monoclinic Ga2YN3 (No. 8), pressure: 2.5 GPa
functional: PBE
atomic volume: 13.8 Å³ per atom

orthorhombic Mn2Cd3Ba4As6 (No. 63)
functional: PBE
atomic volume: 27.8 Å³ per atom

trigonal Ge2C (No. 164)
functional: PBEsol
atomic volume: 15.2 Å³ per atom

rhombohedral Hf4CN3 (No. 166), +1% uniaxial strain parallel to [0001]
functional: PBEsol
atomic volume: 11.6 Å³ per atom